Simulation summary

Sr6Pb2SO (Fm-3m) was studied in r2SCAN (remark: doubtful: the cell and its end members may not have kept one structure), where its ΔE_mix vs. Pm-3m Sr3PbO and Pm-3m Sr3PbS equals -3.711 meV per atom.